Relaxed structures from a DFT study of these cases:
- C on O's site with added F near the interface of amorphous HfO2 on amorphous In2O3
- C on O's site near the interface of amorphous HfO2 on amorphous In2O3

They can include metastable forms and reference structures, such as a clean host or a free molecule. Learned potentials proposed many of the starting structures, and made any amorphous part.

A periodic cell (CHf40In52O157, charge +6), relaxed in HSE06:
250
Lattice="11 0 0 0 11 0 0 0 26.2338" pbc="T T T"
O 7.808 3.611 0.003
O 10.837 9.506 0.034
Hf 5.657 5.396 0.319
O 9.503 7.193 0.342
Hf 7.684 8.131 0.297
O 3.929 6.322 0.437
O 5.721 9.399 0.352
O 10.966 4.526 0.475
In 1.813 5.608 0.49
In 9.777 0.227 0.648
O 0.998 0.857 0.555
O 7.686 0.851 0.762
O 2.7 3.636 0.975
O 2.657 9.717 1.057
In 4.024 8.215 1.209
In 0.744 2.861 1.428
In 5.683 0.274 1.46
O 3.763 1.259 1.635
O 6.615 6.957 1.578
O 8.581 9.307 1.779
In 10.771 8.275 1.88
O 9.892 1.911 1.968
In 7.915 2.74 2.047
O 1.578 7.178 1.99
O 5.617 4.467 2.067
In 2.064 0.15 2.418
O 6.097 1.928 2.719
In 4.209 3.031 2.731
O 1.066 4.707 2.967
O 8.352 4.554 3.085
O 0.244 10.075 3.083
O 4.201 7.517 3.211
O 1.338 1.909 3.309
In 6.666 5.82 3.284
O 5.622 10.19 3.393
In 7.476 9.214 3.48
In 10.217 5.256 3.607
In 2.385 6.383 3.733
O 10.212 7.373 3.776
In 10.294 1.425 4.005
O 8.256 1.927 4.162
O 3.504 4.529 4.182
O 7.287 7.444 4.479
O 2.68 10.514 4.496
In 4.171 9.027 4.62
In 6.328 0.999 4.66
O 4.304 2.085 4.741
In 1.638 3.523 4.684
O 10.484 3.381 4.888
In 0.837 9.49 5.005
O 7.821 10.408 5.098
O 6.386 4.989 5.189
O 2.305 7.92 5.302
In 8.229 3.636 5.357
O 10.713 0.392 5.744
O 9.256 5.431 5.656
O 1.353 5.469 5.682
In 9.218 7.453 5.65
In 4.723 3.833 5.848
In 3.171 0.821 6.077
O 6.646 2.583 6.248
In 6.204 6.759 6.315
O 5.143 0.086 6.371
O 1.895 2.408 6.43
O 4.864 8.321 6.433
O 10.504 8.868 6.525
In 9.021 10.474 6.726
In 10.818 4.757 6.951
In 2.594 6.581 7.045
O 4.543 5.616 7.126
O 7.763 7.988 7.067
In 0.357 1.509 7.546
O 9.807 3.02 7.599
O 1.926 10.827 7.662
In 5.953 1.456 7.823
O 4.354 2.96 7.886
In 5.795 9.511 7.866
O 10.113 6.402 8.133
O 7.472 10.875 8.153
O 1.653 4.902 8.3
O 7.521 5.159 8.405
In 0.47 9.246 8.537
O 10.174 10.962 8.509
O 1.749 7.631 8.656
In 5.658 4.498 8.763
In 8.272 7.115 8.917
O 4.758 0.035 9.092
O 6.224 7.957 9.187
In 8.677 3.563 9.301
In 2.793 3.53 9.362
O 1.334 2.009 9.463
O 6.672 2.573 9.469
In 2.695 0.294 9.597
In 0.549 6.095 9.611
O 9.586 8.631 9.827
In 8.654 10.879 10.019
O 10.317 4.523 10.231
O 4.311 4.697 10.177
O 1.469 9.844 10.461
O 9.196 1.955 10.729
In 5.64 1.178 10.803
O 6.712 10.303 10.977
O 3.625 1.497 11.068
In 0.195 2.873 11.134
O 7.667 6.813 11.149
In 5.857 8.333 11.147
O 7.569 4.599 11.331
O 2.077 4.031 11.498
O 4.025 7.327 11.475
O 0.734 6.928 11.582
In 2.278 8.42 11.669
C 7.339 5.748 11.811
In 10.014 8.342 11.82
In 3.797 5.312 12.048
O 9.098 10.273 12.066
O 6.696 1.511 12.509
In 8.213 2.919 12.552
O 0.904 1.645 12.769
In 2.948 2.353 12.854
O 10.161 3.756 12.913
O 6.736 5.901 12.928
O 4.527 3.653 13.097
In 7.216 10.6 13.144
In 0.063 5.553 13.155
O 6.173 8.719 13.213
In 10.527 0.105 13.286
O 9.54 7.054 13.368
O 3.152 9.117 13.373
O 0.279 9.161 13.402
O 9.248 1.629 14.001
O 1.423 4.133 14.239
O 3.991 6.007 14.159
In 7.695 7.395 14.202
O 7.196 3.627 14.345
O 3.657 1.127 14.467
Hf 0.104 2.65 14.681
Hf 4.373 8.074 14.659
In 2.342 10.52 14.704
O 8.734 9.211 14.825
Hf 5.277 4.093 14.896
O 0.673 6.564 14.918
O 6.982 0.376 15.131
O 0.531 0.524 15.117
Hf 10.692 8.326 15.23
Hf 2.37 5.516 15.549
O 6.144 7.697 15.544
Hf 7.949 2.254 15.629
O 9.663 3.666 15.662
O 1.436 9.017 15.827
O 4.145 9.768 15.751
O 3.507 3.817 15.909
Hf 4.918 0.611 16.145
O 8.599 6.417 16.168
O 5.86 2.532 16.264
O 3.294 7.257 16.259
O 9.225 0.954 16.595
O 0.896 2.412 16.592
O 5.794 5.203 16.636
Hf 8.191 10.243 16.568
O 10.167 9.592 16.99
Hf 9.239 4.77 17.248
Hf 6.842 6.948 17.235
O 1.711 5.045 17.339
O 6.239 10.625 17.407
Hf 0.133 0.694 17.466
O 3.57 1.057 17.516
O 7.995 3.201 17.488
Hf 2.207 8.382 17.611
Hf 2.517 3.114 17.661
O 7.947 8.521 17.705
O 0.414 7.423 17.957
Hf 6.209 3.891 18.084
O 1.427 10.249 18.183
O 7.592 5.489 18.469
O 4.37 3.302 18.567
O 10.53 4.469 18.7
O 8.405 10.499 18.824
O 1.533 1.702 18.941
Hf 9.93 8.662 18.933
O 5.92 7.692 19.021
O 3.478 9.174 19.023
O 10.122 1.513 19.07
Hf 6.558 9.698 19.149
O 2.825 6.729 19.168
Hf 1.034 5.814 19.312
Hf 2.954 0.184 19.4
O 2.115 3.986 19.599
O 8.818 7.36 19.926
O 5.037 10.801 19.928
Hf 0.2 2.94 20.126
O 5.989 4.468 20.134
Hf 7.083 6.371 20.433
Hf 3.884 7.773 20.424
O 10.389 9.97 20.355
Hf 8.925 0.621 20.484
O 0.298 7.526 20.486
O 7.176 1.814 20.631
Hf 4.063 3.581 20.552
O 3.619 1.657 20.85
O 0.232 4.925 21.113
O 7.196 10.194 21.089
O 1.911 10.71 21.186
O 8.459 5.095 21.264
O 9.574 2.474 21.362
O 5.405 7.005 21.407
Hf 5.655 0.759 21.635
Hf 0.758 9.13 21.756
O 1.088 2.481 21.935
Hf 7.417 3.492 21.867
O 3.205 4.787 21.879
Hf 9.853 6.532 21.899
O 2.651 8.092 21.908
O 5.348 2.825 22.198
O 7.783 7.478 22.153
O 9.266 0.143 22.448
O 9.946 8.514 22.678
O 4.224 10.9 22.749
Hf 2.471 1.075 22.788
Hf 1.309 4.432 22.949
Hf 8.032 9.563 22.94
O 6.346 4.946 22.959
O 0.721 6.489 23.013
Hf 10.206 1.787 23.323
Hf 6.292 6.926 23.446
O 6.745 0.375 23.534
O 8.162 2.857 23.57
Hf 4.38 4.419 23.576
O 6.115 8.929 23.643
O 2.966 2.849 23.739
O 0.795 0.593 23.792
O 4.406 6.482 23.845
O 1.088 9.035 23.83
O 10.779 3.653 23.984
O 9.38 6.221 23.975
Hf 2.497 7.312 23.956
O 2.45 5.209 24.451
Hf 4.952 10.319 24.584
Hf 10.404 7.886 24.748
O 3.11 0.494 24.855
O 3.431 8.928 24.922
O 8.527 9.002 24.851
O 9.326 1.17 25.059
Hf 7.384 1.783 25.133
In 9.431 4.658 25.348
O 5.037 3.845 25.402
O 6.845 6.582 25.358
Hf 1.692 10.193 25.503
O 1.192 7.258 25.558
O 5.461 1.086 25.654
In 3.574 2.26 25.876

A periodic cell (CHf40In52O157, charge +4), relaxed in HSE06:
250
Lattice="11 0 0 0 11 0 0 0 26.2338" pbc="T T T"
O 10.864 9.499 0.032
Hf 5.717 5.373 0.319
O 9.542 7.168 0.311
Hf 7.72 8.111 0.279
O 5.777 9.389 0.349
O 0.031 4.505 0.44
In 1.864 5.599 0.441
O 3.986 6.297 0.44
In 9.823 0.232 0.625
O 1.037 0.845 0.561
O 7.732 0.852 0.759
O 2.749 3.615 0.988
O 2.694 9.684 1.064
In 4.094 8.202 1.181
In 0.786 2.86 1.444
In 5.735 0.255 1.456
O 3.809 1.232 1.644
O 6.653 6.942 1.584
O 8.611 9.262 1.788
In 10.789 8.24 1.875
O 9.926 1.893 1.981
O 1.578 7.121 1.973
In 7.952 2.743 2.052
O 5.691 4.429 2.068
In 2.097 0.121 2.42
O 6.149 1.892 2.734
In 4.263 3.01 2.73
O 8.472 4.608 2.859
O 1.105 4.652 2.967
O 0.285 10.031 3.07
O 4.206 7.514 3.184
O 1.371 1.872 3.313
In 6.794 5.756 3.279
O 5.653 10.163 3.396
In 7.497 9.17 3.486
In 10.259 5.207 3.623
In 2.418 6.352 3.705
O 10.275 7.34 3.802
In 10.316 1.42 4.014
O 8.287 1.998 4.211
O 3.561 4.504 4.177
O 7.341 7.396 4.48
O 2.702 10.488 4.506
In 4.194 8.998 4.613
In 6.362 0.985 4.681
In 1.704 3.484 4.68
O 4.33 2.056 4.757
O 10.564 3.351 4.915
In 0.856 9.445 4.995
O 7.863 10.418 5.069
O 6.47 4.917 5.191
O 2.338 7.887 5.279
In 8.326 3.525 5.62
O 9.286 5.373 5.625
O 10.722 0.362 5.733
O 1.397 5.436 5.656
In 9.285 7.395 5.681
In 4.779 3.8 5.862
In 3.185 0.779 6.101
O 6.641 2.508 6.312
In 6.253 6.699 6.304
O 5.151 0.046 6.396
O 1.906 2.37 6.435
O 4.918 8.274 6.409
O 10.532 8.849 6.525
In 9.031 10.421 6.729
In 10.878 4.707 6.942
In 2.619 6.543 7.021
O 7.792 7.974 7.046
O 4.566 5.586 7.109
In 0.368 1.465 7.538
O 9.694 2.994 7.495
O 1.944 10.8 7.683
In 5.904 1.419 7.892
O 4.347 2.949 7.914
In 5.804 9.464 7.87
O 10.113 6.35 8.066
O 7.466 10.843 8.155
O 1.65 4.839 8.284
O 7.47 5.12 8.333
O 10.174 10.963 8.486
O 1.716 7.57 8.569
In 0.497 9.228 8.583
In 5.613 4.508 8.833
In 8.298 7.078 8.884
O 4.746 10.981 9.131
O 6.263 7.905 9.192
In 8.63 3.538 9.277
In 2.775 3.477 9.404
O 1.305 1.95 9.458
O 6.627 2.555 9.526
In 0.548 6.07 9.586
In 2.68 0.229 9.667
O 9.616 8.629 9.732
In 8.648 10.877 9.996
O 10.311 4.451 10.108
O 4.243 4.72 10.219
O 1.522 9.736 10.484
O 9.155 1.953 10.699
In 5.623 1.124 10.881
O 6.682 10.266 10.996
O 3.615 1.534 11.08
In 0.156 2.848 11.135
O 8.002 6.764 11.07
In 5.726 8.375 11.098
O 7.571 4.625 11.343
O 3.912 7.425 11.299
O 2.003 3.99 11.445
O 0.621 6.874 11.551
C 7.684 5.781 11.837
In 9.926 8.312 11.75
In 3.595 5.458 12.043
In 2.178 8.405 11.994
O 9.131 10.283 11.965
In 8.181 2.875 12.535
O 6.72 1.409 12.564
O 0.867 1.628 12.79
In 2.917 2.423 12.869
O 10.112 3.795 12.871
O 6.312 8.476 13.113
O 4.36 3.864 13.164
In 0.018 5.603 13.198
O 0.366 9.122 13.217
In 7.275 10.429 13.191
In 10.432 0.021 13.39
O 3.435 9.355 13.356
O 9.524 7.183 13.46
O 2.842 6.605 13.697
In 7.468 6.687 13.92
O 9.227 1.653 13.998
O 1.365 4.157 14.192
O 7.192 3.664 14.311
O 5.443 6.124 14.277
O 3.674 1.207 14.51
Hf 0.069 2.67 14.622
Hf 4.43 8.006 14.605
O 8.892 9.598 14.607
In 2.354 10.582 14.668
Hf 5.292 4.175 14.922
O 6.907 0.368 15.139
O 0.523 0.55 15.14
Hf 10.565 8.307 15.101
O 0.295 6.396 15.207
Hf 2.217 5.602 15.495
O 1.387 8.919 15.548
Hf 7.928 2.244 15.638
O 9.639 3.668 15.639
O 6.167 8.299 15.685
O 3.455 3.986 15.858
O 8.319 6.356 15.959
O 3.887 9.778 15.982
Hf 4.92 0.604 16.169
O 3.409 7.176 16.22
O 5.888 2.546 16.318
O 0.913 2.512 16.54
Hf 8.152 10.152 16.495
O 9.176 0.891 16.583
O 5.73 5.224 16.749
O 10.091 9.349 16.868
Hf 6.688 7.038 17.078
Hf 9.233 4.852 17.185
Hf 2.321 8.598 17.311
Hf 0.136 0.845 17.41
O 1.748 5.131 17.387
O 8.048 3.26 17.472
O 6.261 10.672 17.455
O 3.655 1.167 17.583
Hf 2.545 3.205 17.644
O 7.94 8.455 17.759
O 1.479 10.419 17.879
O 0.694 7.569 18.038
Hf 6.261 3.929 18.115
O 7.619 5.587 18.417
O 4.375 3.442 18.544
O 10.534 4.575 18.663
O 8.501 10.455 18.792
O 1.503 1.741 18.894
Hf 10.003 8.664 18.89
O 10.089 1.606 19.03
O 5.872 7.745 19.022
O 3.263 9.136 19.035
Hf 6.623 9.686 19.133
Hf 2.941 0.203 19.348
Hf 1.166 5.886 19.302
O 3.081 6.411 19.514
O 2.101 3.957 19.604
O 8.935 7.354 19.936
O 4.992 10.646 19.961
Hf 0.189 3.016 20.089
O 6.058 4.474 20.156
Hf 7.145 6.4 20.348
O 10.492 10.001 20.28
Hf 8.958 0.631 20.438
Hf 3.967 7.809 20.427
Hf 4.069 3.638 20.526
O 0.373 7.537 20.517
O 7.184 1.809 20.583
O 3.683 1.678 20.757
O 0.252 4.955 21.113
O 7.238 10.219 21.061
O 1.935 10.762 21.163
O 9.575 2.501 21.341
O 8.462 5.124 21.266
O 5.486 6.973 21.405
Hf 5.656 0.753 21.578
Hf 0.822 9.147 21.734
Hf 7.425 3.5 21.837
O 1.091 2.502 21.921
O 3.199 4.735 21.931
Hf 9.896 6.558 21.857
O 2.721 8.14 21.943
O 7.83 7.52 22.122
O 5.358 2.827 22.173
O 9.307 0.147 22.399
O 10.001 8.542 22.658
O 4.239 10.942 22.744
Hf 2.472 1.098 22.779
Hf 1.318 4.451 22.947
Hf 8.067 9.567 22.92
O 6.385 4.901 23.026
O 0.748 6.506 23.035
Hf 10.22 1.806 23.287
Hf 6.348 6.902 23.404
O 6.762 0.365 23.508
O 8.176 2.817 23.53
Hf 4.41 4.4 23.585
O 6.148 8.914 23.632
O 0.815 0.614 23.78
O 2.987 2.831 23.775
O 4.45 6.471 23.825
O 1.137 9.055 23.82
Hf 2.552 7.324 23.933
O 10.78 3.664 23.974
O 9.399 6.239 23.956
O 2.473 5.216 24.463
Hf 4.992 10.326 24.549
Hf 10.453 7.888 24.715
O 8.564 9.002 24.835
O 3.135 0.47 24.864
O 3.489 8.915 24.929
O 9.353 1.16 25.035
Hf 7.42 1.781 25.113
O 5.056 3.825 25.42
In 9.462 4.695 25.357
O 6.874 6.578 25.351
Hf 1.737 10.162 25.513
O 5.502 1.069 25.65
O 1.247 7.295 25.552
In 3.6 2.236 25.88
O 7.837 3.607 26.2

A periodic cell (CHf40In52O157, charge +4), relaxed in HSE06:
250
Lattice="11 0 0 0 11 0 0 0 26.2338" pbc="T T T"
O 10.853 9.49 0.025
Hf 5.696 5.376 0.313
O 9.535 7.157 0.303
Hf 7.716 8.1 0.262
O 5.771 9.384 0.346
O 0.016 4.507 0.44
In 1.849 5.6 0.442
O 3.967 6.296 0.453
In 9.816 0.223 0.622
O 1.027 0.839 0.557
O 7.724 0.841 0.758
O 2.737 3.61 0.991
O 2.681 9.677 1.065
In 4.09 8.205 1.178
In 5.726 0.253 1.448
In 0.774 2.857 1.431
O 3.801 1.227 1.639
O 6.641 6.946 1.58
O 8.605 9.254 1.777
In 10.773 8.243 1.864
O 9.915 1.893 1.97
In 7.941 2.74 2.041
O 1.557 7.123 1.976
O 5.682 4.429 2.061
In 2.084 0.122 2.411
O 6.139 1.893 2.726
In 4.251 3.011 2.72
O 8.456 4.598 2.882
O 1.093 4.661 2.964
O 0.264 10.043 3.063
O 4.197 7.516 3.186
O 1.362 1.877 3.306
In 6.777 5.758 3.27
O 5.64 10.163 3.391
In 7.483 9.168 3.468
In 10.249 5.223 3.614
In 2.41 6.355 3.699
O 10.254 7.356 3.801
In 10.309 1.424 4.001
O 8.278 1.986 4.205
O 3.551 4.503 4.171
O 7.32 7.4 4.476
O 2.685 10.49 4.499
In 4.18 9.003 4.611
In 6.353 0.983 4.672
O 4.325 2.053 4.75
In 1.688 3.493 4.669
O 10.545 3.359 4.905
In 0.835 9.442 4.98
O 7.845 10.407 5.061
O 6.455 4.915 5.181
O 2.322 7.895 5.271
In 8.313 3.538 5.586
O 9.276 5.387 5.623
O 10.716 0.376 5.727
O 1.392 5.445 5.655
In 9.253 7.41 5.677
In 4.764 3.798 5.855
In 3.17 0.786 6.087
O 6.638 2.512 6.304
In 6.231 6.696 6.291
O 5.136 0.042 6.395
O 1.903 2.39 6.426
O 4.888 8.269 6.416
O 10.506 8.862 6.518
In 9.024 10.45 6.712
In 10.871 4.728 6.933
In 2.617 6.563 7.015
O 4.557 5.584 7.107
O 7.754 7.971 7.051
In 0.363 1.488 7.528
O 9.708 3.01 7.497
O 1.934 10.839 7.675
In 5.9 1.414 7.882
O 4.343 2.951 7.913
In 5.803 9.462 7.859
O 10.094 6.352 8.075
O 7.459 10.843 8.137
O 1.658 4.87 8.285
O 7.475 5.135 8.324
O 10.161 10.98 8.48
O 1.697 7.604 8.55
In 0.486 9.263 8.571
In 5.628 4.495 8.812
In 8.277 7.095 8.891
O 4.734 10.996 9.144
O 6.261 7.946 9.235
In 8.648 3.554 9.269
In 2.782 3.514 9.411
O 1.305 2.001 9.454
O 6.641 2.553 9.503
In 0.546 6.098 9.575
In 2.684 0.299 9.651
O 9.602 8.622 9.753
In 8.635 10.87 9.99
O 10.325 4.468 10.135
O 4.28 4.714 10.223
O 1.494 9.828 10.442
O 9.171 1.959 10.697
In 5.615 1.184 10.886
O 6.68 10.33 10.974
O 3.609 1.633 11.077
In 0.17 2.85 11.141
O 8.008 6.71 11.089
In 5.621 8.479 11.094
O 3.821 7.467 11.202
O 7.578 4.55 11.252
O 1.999 4.085 11.478
O 0.665 6.915 11.531
C 7.753 5.681 11.792
In 9.858 8.286 11.782
In 2.141 8.507 11.918
In 3.629 5.509 12.007
O 9.102 10.284 11.961
In 8.211 2.836 12.508
O 6.692 1.455 12.593
O 0.87 1.656 12.79
In 2.945 2.526 12.917
O 10.118 3.832 12.905
In 0.183 5.577 13.121
O 6.037 8.67 13.114
O 4.45 3.961 13.201
O 0.331 9.121 13.183
In 7.232 10.437 13.186
O 3.345 9.355 13.35
In 10.398 0.016 13.402
O 9.579 7.075 13.459
O 3.197 6.543 13.801
O 9.23 1.675 14
In 7.803 5.975 13.993
O 1.454 4.137 14.192
O 7.291 3.797 14.33
O 3.659 1.25 14.498
O 8.897 9.599 14.548
Hf 0.097 2.689 14.624
Hf 4.565 8.133 14.599
O 5.808 6.236 14.666
In 2.341 10.618 14.654
Hf 5.308 4.216 15.011
O 6.902 0.377 15.126
O 0.506 0.578 15.13
O 0.455 6.427 15.094
Hf 10.57 8.281 15.058
Hf 2.316 5.647 15.523
O 1.363 8.963 15.545
Hf 7.965 2.194 15.66
O 9.659 3.638 15.692
O 6.278 8.552 15.781
O 3.485 3.977 15.882
O 3.921 9.815 15.907
O 8.425 6.277 16.018
Hf 4.923 0.62 16.163
O 5.908 2.567 16.251
O 3.463 7.231 16.272
Hf 8.076 10.036 16.445
O 0.93 2.516 16.544
O 9.15 0.817 16.57
O 10.011 9.213 16.818
O 5.657 5.177 16.897
Hf 6.668 6.989 16.92
Hf 9.23 4.773 17.285
Hf 2.28 8.588 17.301
Hf 0.117 0.86 17.402
O 1.78 5.133 17.398
O 8.043 3.183 17.519
O 6.262 10.745 17.485
O 3.633 1.141 17.569
Hf 2.549 3.199 17.662
O 7.883 8.381 17.778
O 1.422 10.416 17.874
O 0.694 7.542 18.038
Hf 6.272 3.878 18.192
O 7.611 5.554 18.415
O 4.387 3.356 18.576
O 10.57 4.53 18.703
O 8.508 10.386 18.776
O 1.495 1.735 18.899
Hf 9.964 8.638 18.866
O 10.076 1.594 19.024
O 5.835 7.723 19.017
O 3.212 9.124 19.022
Hf 6.6 9.658 19.106
Hf 2.917 0.183 19.349
Hf 1.189 5.876 19.325
O 3.093 6.387 19.549
O 2.112 3.94 19.62
O 8.957 7.303 19.93
O 4.957 10.586 19.978
Hf 0.194 2.988 20.111
O 6.04 4.465 20.186
Hf 7.128 6.404 20.312
O 10.478 9.966 20.269
Hf 8.946 0.596 20.42
Hf 3.982 7.813 20.413
Hf 4.057 3.611 20.548
O 0.385 7.5 20.527
O 7.168 1.797 20.568
O 3.674 1.646 20.765
O 7.228 10.202 21.037
O 0.251 4.928 21.135
O 1.916 10.75 21.163
O 9.569 2.471 21.337
O 8.435 5.109 21.259
O 5.478 6.946 21.41
Hf 5.645 0.724 21.568
Hf 0.816 9.121 21.721
Hf 7.411 3.485 21.841
Hf 9.886 6.532 21.846
O 1.088 2.48 21.938
O 2.728 8.127 21.943
O 3.184 4.711 21.952
O 7.819 7.515 22.098
O 5.346 2.803 22.18
O 9.298 0.123 22.383
O 9.996 8.518 22.648
O 4.232 10.92 22.745
Hf 2.466 1.074 22.789
Hf 8.059 9.545 22.906
Hf 1.308 4.434 22.967
O 6.379 4.869 23.053
O 0.732 6.489 23.056
Hf 10.212 1.779 23.281
Hf 6.351 6.877 23.39
O 6.755 0.342 23.495
O 8.174 2.796 23.527
Hf 4.402 4.383 23.597
O 6.145 8.89 23.634
O 0.807 0.592 23.789
O 2.976 2.812 23.791
O 4.453 6.452 23.838
O 1.133 9.039 23.809
O 9.374 6.221 23.945
Hf 2.554 7.312 23.927
O 10.769 3.635 23.985
O 2.467 5.206 24.477
Hf 4.989 10.307 24.545
Hf 10.45 7.864 24.699
O 8.562 8.984 24.82
O 3.129 0.448 24.866
O 3.485 8.897 24.931
O 9.34 1.127 25.025
Hf 7.413 1.76 25.105
In 9.449 4.677 25.347
O 6.867 6.566 25.349
O 5.039 3.814 25.437
Hf 1.726 10.14 25.505
O 5.495 1.056 25.64
O 1.247 7.299 25.552
In 3.584 2.22 25.88
O 7.835 3.585 26.196

A periodic cell (CHf40In52O157, charge +5, net moment 1 μB), relaxed in HSE06:
250
Lattice="11 0 0 0 11 0 0 0 26.2338" pbc="T T T"
O 10.857 9.464 0.058
Hf 5.641 5.39 0.313
O 9.515 7.163 0.349
Hf 7.706 8.101 0.262
O 5.804 9.419 0.332
In 1.865 5.523 0.397
O 0.012 4.466 0.453
O 3.914 6.309 0.513
In 9.8 0.197 0.6
O 1.049 0.774 0.555
O 7.733 0.829 0.742
O 2.729 3.571 0.976
O 2.659 9.551 1.149
In 4.243 8.218 1.22
In 0.769 2.761 1.315
In 5.76 0.271 1.448
O 3.817 1.199 1.637
O 6.52 7.031 1.601
O 8.584 9.26 1.804
O 9.918 1.864 1.95
In 10.638 8.31 1.927
In 7.963 2.768 2.028
O 1.443 7.057 2.031
O 5.678 4.444 2.054
In 2.111 0.11 2.426
O 6.166 1.909 2.719
In 4.265 2.998 2.713
O 8.468 4.676 2.76
O 1.157 4.958 2.916
O 0.277 10.064 3.09
O 1.391 1.955 3.231
O 4.161 7.58 3.239
In 6.783 5.776 3.259
O 5.645 10.172 3.385
In 7.477 9.171 3.515
In 10.23 5.256 3.582
In 2.487 6.414 3.83
O 10.229 7.385 3.824
In 10.325 1.467 3.988
O 8.303 2.077 4.204
O 3.574 4.511 4.16
O 7.329 7.393 4.489
O 2.687 10.546 4.509
In 1.724 3.536 4.63
In 6.371 1.018 4.671
O 4.338 2.072 4.739
In 4.199 9.08 4.673
O 10.622 3.432 4.774
In 0.85 9.514 5.032
O 7.865 10.469 5.05
O 6.474 4.917 5.174
O 2.331 7.96 5.34
In 8.305 3.563 5.648
O 9.307 5.378 5.607
O 10.712 0.415 5.715
O 1.458 5.465 5.672
In 9.303 7.398 5.739
In 4.779 3.808 5.862
In 3.184 0.833 6.113
O 6.634 2.506 6.312
In 6.256 6.699 6.305
O 5.133 0.035 6.367
O 1.879 2.413 6.391
O 4.906 8.267 6.438
O 10.517 8.899 6.538
In 9.02 10.466 6.723
In 10.914 4.736 6.93
O 4.576 5.587 7.108
In 2.65 6.58 7.078
O 7.779 7.986 7.052
O 9.703 3.03 7.435
In 0.374 1.489 7.533
O 1.935 10.836 7.666
In 5.888 1.411 7.886
O 4.332 2.944 7.897
In 5.802 9.46 7.892
O 10.114 6.384 8.029
O 7.453 10.849 8.149
O 1.66 4.872 8.29
O 7.473 5.122 8.303
O 10.161 0 8.479
O 1.705 7.602 8.592
In 0.477 9.257 8.599
In 5.622 4.501 8.836
In 8.293 7.086 8.89
O 4.737 10.985 9.118
O 6.265 7.9 9.211
In 8.633 3.539 9.256
O 1.303 1.973 9.445
In 2.775 3.496 9.415
O 6.625 2.561 9.507
In 0.535 6.093 9.585
In 2.675 0.249 9.663
O 9.613 8.645 9.729
In 8.64 10.888 9.998
O 10.315 4.454 10.064
O 4.249 4.735 10.213
O 1.514 9.765 10.483
O 9.152 1.967 10.681
In 5.62 1.137 10.882
O 6.67 10.275 10.988
O 3.615 1.559 11.063
In 0.153 2.865 11.132
O 8.052 6.757 11.067
In 5.705 8.387 11.108
O 7.569 4.628 11.326
O 3.892 7.433 11.286
O 2 4.006 11.44
O 0.609 6.884 11.55
C 7.704 5.779 11.827
In 9.911 8.315 11.755
In 3.595 5.466 12.045
In 2.168 8.419 11.99
O 9.124 10.289 11.963
In 8.181 2.885 12.533
O 6.726 1.415 12.557
O 0.867 1.638 12.783
In 2.916 2.429 12.871
O 10.111 3.807 12.856
O 6.317 8.477 13.11
O 4.359 3.868 13.159
In 0.02 5.611 13.206
O 0.365 9.126 13.211
In 7.274 10.433 13.191
In 10.433 0.025 13.387
O 3.438 9.354 13.352
O 9.523 7.185 13.469
O 2.847 6.605 13.703
In 7.471 6.679 13.917
O 9.231 1.659 13.992
O 1.364 4.16 14.19
O 7.193 3.664 14.309
O 5.448 6.123 14.276
O 3.679 1.206 14.505
Hf 0.071 2.672 14.619
Hf 4.43 8.005 14.609
O 8.897 9.602 14.606
In 2.359 10.581 14.666
Hf 5.293 4.173 14.92
O 6.909 0.367 15.136
O 0.527 0.551 15.135
Hf 10.567 8.31 15.1
O 0.297 6.398 15.216
Hf 2.22 5.602 15.499
O 1.391 8.918 15.547
Hf 7.932 2.242 15.636
O 9.642 3.67 15.636
O 6.173 8.296 15.686
O 3.454 3.981 15.856
O 8.316 6.345 15.962
O 3.89 9.775 15.982
Hf 4.924 0.602 16.166
O 3.413 7.173 16.225
O 5.892 2.544 16.317
O 0.913 2.511 16.538
Hf 8.153 10.146 16.493
O 9.178 0.885 16.58
O 5.728 5.218 16.75
O 10.091 9.339 16.872
Hf 6.691 7.029 17.074
Hf 9.238 4.847 17.187
Hf 2.324 8.596 17.312
Hf 0.139 0.84 17.402
O 1.757 5.131 17.396
O 8.053 3.256 17.472
O 6.266 10.667 17.452
O 3.658 1.162 17.581
Hf 2.549 3.2 17.64
O 7.938 8.446 17.767
O 1.483 10.414 17.878
Hf 6.264 3.922 18.112
O 0.702 7.566 18.058
O 7.62 5.58 18.42
O 4.377 3.437 18.545
O 10.54 4.564 18.671
O 8.506 10.443 18.794
O 1.506 1.734 18.891
Hf 10.004 8.657 18.893
O 10.094 1.591 19.029
O 5.874 7.734 19.042
O 3.262 9.116 19.045
Hf 6.623 9.677 19.129
Hf 2.944 0.191 19.341
Hf 1.174 5.879 19.309
O 3.092 6.383 19.549
O 2.103 3.946 19.61
O 8.953 7.333 19.943
O 4.992 10.642 19.953
Hf 0.191 3.005 20.081
O 6.063 4.461 20.161
Hf 7.149 6.388 20.345
O 10.493 9.982 20.296
Hf 8.962 0.615 20.434
Hf 3.974 7.793 20.442
Hf 4.065 3.631 20.521
O 0.389 7.523 20.547
O 7.188 1.792 20.585
O 3.687 1.669 20.756
O 0.256 4.946 21.127
O 7.232 10.198 21.063
O 1.947 10.737 21.161
O 9.58 2.487 21.337
O 8.464 5.115 21.274
O 5.488 6.941 21.428
Hf 5.653 0.742 21.566
Hf 7.434 3.484 21.83
Hf 0.828 9.134 21.754
O 1.096 2.489 21.923
Hf 9.9 6.548 21.859
O 3.201 4.715 21.953
O 2.734 8.114 21.975
O 7.838 7.508 22.126
O 5.363 2.814 22.176
O 9.299 0.131 22.398
O 10.01 8.526 22.684
O 4.244 10.927 22.746
Hf 2.468 1.069 22.774
Hf 1.316 4.434 22.943
Hf 8.068 9.548 22.917
O 6.402 4.869 23.052
O 0.737 6.482 23.079
Hf 10.234 1.78 23.268
Hf 6.363 6.87 23.408
O 6.767 0.336 23.51
O 8.191 2.803 23.526
Hf 4.428 4.36 23.58
O 0.811 0.571 23.744
O 6.158 8.882 23.652
O 3.009 2.786 23.79
O 4.471 6.427 23.88
O 1.15 9.011 23.855
O 10.797 3.631 23.99
O 9.382 6.22 23.979
Hf 2.568 7.294 23.954
O 2.471 5.184 24.476
Hf 5 10.312 24.539
Hf 10.457 7.851 24.732
O 8.57 8.988 24.848
O 3.123 0.406 24.891
O 9.37 1.14 25.025
O 3.516 8.873 24.96
Hf 7.432 1.75 25.091
In 9.446 4.639 25.331
O 5.027 3.827 25.445
O 6.866 6.556 25.381
O 5.5 1.069 25.632
O 1.262 7.275 25.601
Hf 1.768 10.067 25.558
In 3.609 2.196 25.862
O 7.847 3.558 26.187
